First-principles data

crystal  space group  system  functional  largest lasting moment of a d shell in the paramagnet [μB]  largest instantaneous moment of a d shell [μB]
Ag2NiO2  R-3m  N_O, doped with 7.14% nitrogen  PBEsol+DMFT  1.450  1.658